structurally distorted (100)-oriented cubic TaN with a bare surface, surface Ta atom (bonded to 5 N, and to C of the adsorbate; 0.6 Å below the adsorbate-free surface's top heavy atom; one of 2 alike) beside reacted CF (split into C (on N and Ta) and F (on Ta)), coverage 0.65 per nm² by RPBE ΔSCF on r²SCAN+rVV10 geometries (remark: its lab check passed, but had no case like this; the thin slab distorts; the surface is metastable, as it has a lower form; the slab is probably too thin, so it may be 0.4 eV off; other products may be lower) → core-level Ta 4f7/2 binding-energy shift (relative to the substrate's own line) -0.08 eV
a-Ta<sub>2</sub>O<sub>5</sub> (4.7 OH/nm²), Ta atom (in C8H20N2OTa; bonded to 2 N and O, and to O of the surface) of the adsorbed product of the step O-Ta(NtBu)(NEt2)2* + H2O → O-Ta(NtBu)(NEt2)(OH)* + HNEt2 (earlier: Ta(NtBu)(NEt2)3 binds at O-H and loses NEt2 as HNEt2), coverage 0.79 per nm² by HSE06 ΔSCF on r²SCAN+rVV10 geometries (remark: not checked against measurements; one small patch, and a learned potential made the glass; the surface is metastable, as it has a lower form; the product may have lower forms; less sure for a transition metal in a compound) → core-level Ta 4f7/2 binding-energy shift (relative to Ta bonded to 4 N in gaseous Ta(NtBu)(NEt2)3) 0.74 eV
α-cristobalite SiO<sub>2</sub>(101) surface with 4.9 single silanol groups per nm², Ta atom (in C6H20N4Ta; bonded to 4 N, and to O of the surface) of the adsorbed product of the step O-Ta(NMe2)4* + NH3 → O-Ta(NH2)(NMe2)3* + HNMe2 (earlier: Ta(NMe2)5 binds at O-H and loses NMe2 as HNMe2), coverage 0.61 per nm² by HSE06 ΔSCF on r²SCAN+rVV10 geometries (remark: not checked against measurements; the product may have lower forms; less sure for a transition metal in a compound) → core-level Ta 4f7/2 binding-energy shift (relative to Ta bonded to 5 N in gaseous Ta(NMe2)5) 1.31 eV
wurtzite ZnO(10-10) bearing 11.9 F per nm² after fluorination, Ta atom (in Cl4Ta; bonded to 4 Cl, and to O and F of the surface) of reacted TaCl5 (split into Cl4Ta (on F, O and Zn) and Cl (on Zn)), coverage 0.75 per nm² by r²SCAN ΔSCF on r²SCAN+rVV10 geometries (remark: not checked against measurements; the surface is metastable, as it has a lower form; other products may be lower; less sure, as electrons probably drifted into a level that the hole pulls down; functionals disagree widely; less sure for a transition metal in a compound) → core-level Ta 4f7/2 binding-energy shift (relative to Ta bonded to 5 Cl in gaseous TaCl5) -0.02 eV, final-state (screening) part of the Ta 4f7/2 shift (relative to Ta bonded to 5 Cl in gaseous TaCl5) -1.30 eV